Calculated properties

At the PBEsol on r2SCAN geometries level, Co impurity in hexagonal MoP [P-6m2, no. 187] (rich limits set by the pure elements or spontaneous vacancies, ignoring other compounds) (remark: the same calculation in r2SCAN missed its lab check; this route is in doubt) shows a Mo-rich equilibrium activation enthalpy of diffusion via V_P, with its most stable site as the zero of energy of 3.67 eV and a P-rich equilibrium activation enthalpy of diffusion via V_P, with its most stable site as the zero of energy of 8.25 eV.